Calculated properties

formula & system & method & remark & Huang Rhys factor (charge +1, from the geometry of charge 0) & effective phonon energy (charge +1, along the +1/0 configuration coordinate) [meV] & effective phonon energy (charge 0, along the +1/0 configuration coordinate) [meV] \\
\hline
c-Si & arsenic–antimony defect pair (AsSi–SbSi), net spin 1 μB at charge +1 and 0 μB at charge 0 & r²SCAN & it has rearranged away from the named sites; the pair isn't bound at some charges; one vibration describes it poorly; such values missed their lab check & 49 & 14 & 11 \\